A surface In atom (bonded to 4 O, and to I of the adsorbate; 1.1 Å below the adsorbate-free surface's top heavy atom) beside intact adsorbed SiH2I2 on bare amorphous InGaZnO4 (coverage 0.86 per nm²) was studied in HSE06 ΔSCF on r2SCAN+rVV10 geometries (remark: its lab check passed, but had no case like this; one small patch, and a learned potential made the glass; its calibration, in a metal, may not carry over; at best metastable, as a reacted form is lower), where its In 3d5/2 binding energy (referenced to the vacuum level of the adsorbate-free surface, calibrated to one measured line) equals 450.07 eV.
A surface In atom (bonded to 3 P, and to O of the adsorbate; 0.5 Å below the adsorbate-free surface's top heavy atom; one of 2 alike) beside the adsorbed product of the step MoO2Cl2 → MoO2Cl* + Cl* on clean InP(110) slab (coverage 0.68 per nm²) was studied in HSE06 ΔSCF on r2SCAN+rVV10 geometries (remark: its lab check passed, but had no case like this; its calibration, in a metal, may not carry over; the product may have lower forms), where its In 3d5/2 binding energy (referenced to the vacuum level of the adsorbate-free surface, calibrated to one measured line) equals 449.25 eV.
A surface In atom (bonded to 5 O; 1.5 Å below the surface's top heavy atom; one of 6 alike) of fluorinated bixbyite In2O3(111), with 3.4 bridging F per nm² was studied in PBEsol ΔSCF on r2SCAN+rVV10 geometries (remark: its lab check passed, but had no case like this; its calibration, in a metal, may not carry over), where its E$_{B}$(In 3d5/2) (E$_{vac}$ = 0, calibrated to one experimental line) equals 450.18 eV.